Simulation summary

| formula | case | theory | remark | ¹⁰⁵Pd axial hyperfine constant b (with A∥ = a + 2b) [MHz] |
|---|---|---|---|---|
| Si-I | defect pair of hydrogen in an interstitial position and substitutional palladium, charge 0, spin 1/2, about C1 symmetry, nucleus: Pd with 1 H at 1.66 Å and 4 Si at 2.33 to 2.44 Å, part of the defect, 2.41 Å from the atom with the most spin | HSE06 | transition-metal guests' couplings missed their lab check; the orbital term is left out, and may be large | -23.0 |